Simulation summary

1. the reaction Ru(CH2CHCHCH2)(PhEt)* → Ru(cyclo[C(CHCH3)CHCHCHCHCH])(CH2CHCHCH2)* + H* on Ru(0001), PhEt: ethylbenzene: r2SCAN+rVV10//rev-vdW-DF2 (remark: this method puts whole depositions too far uphill) energy change of the surface reaction, each species adsorbed on its own -1.41 eV
2. the reaction CHCCHCHCHC* → CHCCH* + CHCHC* on Rh(211): rev-vdW-DF2 (remark: not checked against measurements) energy change of the surface reaction, each species adsorbed on its own 0.15 eV
3. MoO2I2(a) → MoOI2(a) + O(a) on the Mo(111) facet: r2SCAN+rVV10//rev-vdW-DF2 (remark: this method puts whole depositions too far uphill; a bond is so stretched that an adsorbate may be little more than its pieces) energy change of the surface reaction, each species adsorbed on its own 0.14 eV
4. amorphous SiO2 surface bearing 4.1 OH groups per nm², reaction GeH4 → GeH3* + H* (with the H going to the surface's O, opening one of the surface's Si-O bonds), 1.45 nm² cell: ωB97M-V//r2SCAN+rVV10 (remark: not checked against measurements; one patch of a glass that a learned potential made; the reference surface relaxed to a lower form; the slab has a lower form) energy of the adsorbed products relative to the separated reactants 0.49 eV
5. the reaction CH3C(O)O* → CH2C(O)O* + H* on Ir(111): RPBE//rev-vdW-DF2 (remark: not checked against measurements) energy change of the surface reaction, each species adsorbed on its own 0.81 eV
6. dissociation of adsorbed AlF2 into AlF* and F* on Al-terminated RuAl(100): r2SCAN+rVV10//rev-vdW-DF2 (remark: this method puts whole depositions too far uphill) energy change of the surface reaction, each species adsorbed on its own 0.57 eV
7. H-passivated Si(100)-2×1 with each dimer atom bonded to one H, reaction BCl3 → BCl2* + Cl* (opening one of the surface's Si-Si bonds), 1.18 nm² cell: ωB97M-V//r2SCAN+rVV10 (remark: not checked against measurements) reaction energy from the separated reactants to the adsorbed products, with the surface annealed -0.32 eV
8. reaction Co(tmeda)Cl2* + H* → Co(tmeda)Cl* + HCl* on Al/Co-terminated CoAl(110), tmeda: tetramethylethylenediamine: optB88-vdW//rev-vdW-DF2 (remark: this method puts whole depositions too far uphill) energy change of the surface reaction, each species adsorbed on its own 1.02 eV
9. breakdown of CH2CCH2 already adsorbed on copper (111) into CH2C* and CH2*: optB88-vdW//rev-vdW-DF2 (remark: not checked against measurements) energy change of the surface reaction, each species adsorbed on its own 1.10 eV
10. amorphous Si3N4 with 4.3 NH2 and 4.3 NH per nm², reaction [C6H5S]* + MoCl5 → Cl* + [C6H5S]MoCl4 at a full inhibitor layer of benzenethiol (bound by PhSH + NH2* → C6H5S* + NH3; 3.4 per nm²), 1.16 nm² cell: r2SCAN+rVV10 (remark: not checked against measurements; its edge-sharing tetrahedra may be unusually reactive; one patch of a glass that a learned potential made; the slab has a lower form) energy of the adsorbed products relative to the separated reactants -1.14 eV, net reaction energy with reactants and products at infinite separation -0.24 eV
11. H/Ge(001)-(2×1), H-covered everywhere but the reaction site, reaction Ge2H6(g) → GeH3* + GeH3* (dissociative adsorption; GeH3 goes to the Ge atom and GeH3 to the Si atom) at the two atoms of one dimer (bare Ge and bare Si), 2.56 nm² cell: HSE06-D3(BJ)//r2SCAN+rVV10 with a ωB97M-V cluster correction (remark: not checked against measurements; other bonds change too; the product isn't quite the equation's) energy of the product relative to the separated reactants -1.16 eV